According to DFT (r2SCAN), rutile PtO2 has a resistivity times mean free path along worst axis of 37.8 ×10⁻¹⁶ Ω m².
According to DFT (r2SCAN), orthorhombic La2IrPt intermetallic (Amm2) has a resistivity times mean free path along worst axis of 19.0 ×10⁻¹⁶ Ω m².
At the r2SCAN+rVV10 level, trigonal lanthanum platinum iodide (La4Pt2I3) (P-3m1) shows a resistivity times mean free path along worst axis of 635 ×10⁻¹⁶ Ω m².
At the DFT (r2SCAN) level, orthorhombic Mg3Cu4Ga4 intermetallic (Immm) shows a resistivity times mean free path along worst axis of 16.8 ×10⁻¹⁶ Ω m².